First-principles data

a-InGaZnO4 at a low density of 5.53 g/cm³, O atom (bonded to 1 In, 1 Ga and 1 Zn; 3.77 Å from the defect) at interstitial H (charge -1; as a hydroxyl; nearest metals Zn at 2.4 Å, Ga at 2.4 Å, Ga at 2.5 Å, Ga at 2.6 Å and In at 2.7 Å) by HSE06 on r2SCAN geometries (remark: such values missed their lab check; a learned potential made the glass; metals trap two of the electrons, and in HSE06 such forms are almost never as stable as charge +1; includes a lasting rearrangement of the glass) => quadrupole coupling C_Q of ¹⁷O 5.20 MHz
gas-phase reaction RuO4 + Si(OH)(CH3)(OSiH3)2 → RuO3(OSi(CH3)(OSiH3)2)(OH), second reactant: a molecular model of a silanol beside a methyl; surface modeled: a low-k organosilicate by transition-state theory with Eckart tunneling on ωB97M-V//ωB97X-D3(BJ) (remark: not checked against measurements) => log10 of the rate constant in cm³ molecule⁻¹ s⁻¹ (100 °C, high-pressure limit) -31.6, log10 of the rate constant in cm³ molecule⁻¹ s⁻¹ (200 °C, high-pressure limit) -28.2, log10 of the rate constant in cm³ molecule⁻¹ s⁻¹ (300 °C, high-pressure limit) -25.9, log10 of the rate constant in cm³ molecule⁻¹ s⁻¹ (400 °C, high-pressure limit) -24.3
C in Fd-3m, No. 227, Se_C center, 1 × 10²⁰ neutral defects per cubic centimeter by HSE06 (partly with r2SCAN force constants) + T-matrix and Boltzmann transport (remark: the same calculation in r2SCAN missed its lab check; from a small supercell, whose images affect the defect strongly; rough, as an atom is too loosely held to be harmonic; rough, as it relaxed to another structure than r2SCAN's; that move may be an artifact of one k-point; rough, as its distortion may be an artifact of one k-point) => mean phonon-defect scattering rate from the force-constant change alone (4 THz) 49 ns⁻¹, mean phonon-defect scattering rate from the force-constant change alone (6 THz) 43 ns⁻¹, mean phonon-defect scattering rate from the force-constant change alone (8 THz) 88 ns⁻¹, mean phonon-defect scattering rate from the force-constant change alone (12 THz) 130 ns⁻¹, mean phonon-defect scattering rate from the force-constant change alone (16 THz) 120 ns⁻¹, mean phonon-defect scattering rate from the force-constant change alone (24 THz) 130 ns⁻¹
hydroxylated α-Al2O3(0001) surface with 15.3 bridging OH groups per nm², surface O atom (bonded to 2 Al, and to Al of the adsorbate; accepting an H bond from O; level with the adsorbate-free surface's top heavy atom; one of 2 alike) beside the adsorbed product of the step O-H* + O-AlEt2* → (O)2AlEt* + C2H6 (earlier: AlEt3 monomer binds at O-H and loses Et as C2H6), adsorbed at an areal density of 0.73/nm² by r2SCAN+rVV10 (remark: the product may have lower forms) => shortest bond length O-Al 1.77 Å, longest bond length O-Al 1.95 Å, bond length O-Al (to the adsorbate) 1.75 Å, hydrogen-bond length from H to its acceptor (accepted from O) 2.20 Å
hydroxyl-covered monoclinic HfO2(-111) with OH densities of 2.3 nm⁻² (terminal) and 2.3 nm⁻² (bridging), F atom (in F5Mo; bonded to Mo, and to Hf of the surface; one of 3 alike) of the adsorbed product of the step O-H* + MoF6 → O-MoF5* + HF, adsorbed at an areal density of 0.76/nm² by r2SCAN+rVV10 (remark: the product may have lower forms) => bond length F-Mo 2.12 Å, bond length F-Hf (to the surface) 2.08 Å, height above the adsorbate-free surface's top heavy atom 0.3 Å
CH3-functionalized a-SiO2 with 4.1 Si-CH3 sites per nm², Al atom (bonded to 2 C and Cl, and to O of the surface) of intact adsorbed AlMe2Cl, adsorbed at an areal density of 0.69/nm² by HSE06 ΔSCF on r2SCAN+rVV10 geometries (remark: not checked against measurements; one small patch, and a learned potential made the glass) => core-level Al 2p3/2 binding-energy shift (relative to Al bonded to 2 C and Cl in gaseous AlMe2Cl) -2.24 eV
Ir(EtCp)(cod) adsorbed on Ir(111) precovered with 7.4 O per nm², 1.61 nm² cell, cod: 1,5-cyclooctadiene by r2SCAN+rVV10//rev-vdW-DF2 (remark: the same calculation in rev-vdW-DF2 missed its lab check on clean surfaces; includes a transfer of charge that depends on the cell, and is probably overstated) => adsorption energy (negative if bound) -1.62 eV
CdS in F-43m, No. 216, glide on (110) with slip vector 1/2[1-10] by r2SCAN (remark: not checked against measurements) => unstable stacking fault energy (also relaxed sideways) 641 mJ/m², fraction of the slip at the energy's maximum (also relaxed sideways) 0.5
O(2×1)/Mo(110) with threefold-hollow adsorption at θ_O = 0.5, C atom (bonded to 2 H and 2 C; one of 2 alike) of intact adsorbed (benzene)(1,3-cyclohexadiene)ruthenium, adsorbed at an areal density of 0.89/nm² by r2SCAN on r2SCAN+rVV10 geometries (remark: partly dissociated, with a bond stretched by over 18%; at best metastable, as a reacted form is lower; the hole is probably overscreened in this small cell; a charge-transfer final state, so the main line may lie higher) => Bader charge of C (with the core hole, counting its charge) -1.04 e, adsorbate's gain of Bader electrons with the core hole (which overstates the charge transfer) 0.69
P in place of one Si atom in the top plane of the Si-terminated NbSi2(10-12) surface by RPBE on rescaled rev-vdW-DF2 geometries (remark: the same calculation in rev-vdW-DF2 missed its lab check on pure metals) => substitution energy (P taken from gaseous PH3 minus 3/2 H2, Si returned to solid Si) -0.77 eV, segregation energy (from the like site 4.1 Å deep, negative if this site is favored) -0.75 eV
a shorted capacitor of tetragonal (P4mm) BaTiO3 (001) between LaO-ended LaNiO3(001) electrodes, 17 cation planes thick, ending in TiO2, cubic perovskite LaNiO3 strained to fit the film, abrupt single-domain model, at the interface that the polarization points toward by r2SCAN+rVV10 (remark: not checked against measurements) => areal density of contacts from the film's Ti to the electrode's La 25.4 per nm², shortest length of contacts from the film's Ti to the electrode's La 3.49 Å, mean length of contacts from the film's Ti to the electrode's La 3.49 Å, areal density of contacts from the film's Ba to the electrode's La 6.4 per nm², shortest length of contacts from the film's Ba to the electrode's La 4.11 Å, mean length of contacts from the film's Ba to the electrode's La 4.11 Å
Mo at the (21-31) twin boundary in hcp Ru, substituting for Ru 0.9 Å from the boundary plane, one solute atom per 0.93 nm² by r2SCAN (remark: this method missed its lab check) => segregation energy from a substitutional site in bulk Ru (negative if bound) -0.10 eV